First-principles data

r2SCAN gives the (112) face of ThIr2Si2 (P4/nmm) (IrSi-terminated, with Th2Ir2Si2 beneath) a surface energy of 1.72 J/m^2.